{"compound": "Hf2 Rh3 Y1", "space_group": "No. 123", "method": "PBEsol", "V/N [Å³ per atom]": 17.8}